First-principles data

Formula, Symmetry, System, Functional, Remark, m_e* [m₀], measured
monoclinic PtHfS4, "P2/m, no. 10", +0.8% isotropic strain within the (001) plane, PBEsol, "doubtful: the k-points may have missed a band edge, or a crossing of bands", 0.45, -
rhombohedral PtSr4O6, "R-3c, no. 167", -, BLYP, doubtful, 2.25, -
tetragonal WO3, P4/ncc, -, PBEsol, doubtful, 0.26, "WO3 (P21/c): electron mass 0.9 m_e (298 K, approximate value)"
monoclinic Ge3SiO8, "C2/m, no. 12", -2.4% [001] uniaxial strain, r²SCAN, -, 0.31, -
rhombohedral GaScY2N4, "R3m, no. 160", -, PBEsol, -, 0.29, -
tetragonal NaH2N, "I-4, no. 82", -, PBEsol, -, 0.47, -
trigonal YLaO3, "P-3m1, no. 164", "(0001) biaxial strain, ε_∥ = +1.6%, ε_⊥ = 0", LDA, -, 1.04, -
tetragonal ScCsCl4, "P4_2/nmc, no. 137", +2% isotropic strain within the (001) plane, PBEsol, doubtful, 4.07, -
tetragonal NbScSr2O6, "I4/m, no. 87", -1.5% [100] uniaxial strain, LAK, doubtful: the result may have an error that comes from the set-up or the analysis, 0.86, -
rhombohedral AlGaP2, "R3m, no. 160", under 1.5 GPa, revPBE+D3(BJ), "doubtful: the k-points may have missed a band edge, or a crossing of bands", 0.39, -
monoclinic Al4P3As, "Cm, no. 8", -, PBE+D3(BJ), doubtful, 0.32, -
orthorhombic TiLi4O4, "Cmcm, no. 63", +1% [001] uniaxial strain, GLLB-SC, "doubtful: the k-points may have missed a band edge, or a crossing of bands", 4.88, -
Al2ZrO5, Cmcm, +2.25% shear strain between [100] and [001], r²SCAN, -, 1.51, -
hexagonal AlGaB2N4, "P-6m2, no. 187", under 1 GPa, PBE+D3(BJ), -, 0.69, -
Ba2SnTiO6, P4/mmm, -, PBEsol, doubtful, 0.65, -
BiSbTe3, -, "2D form, in-plane ε_xx = ε_yy = +1.5%", PBE+D3, -, 0.09, -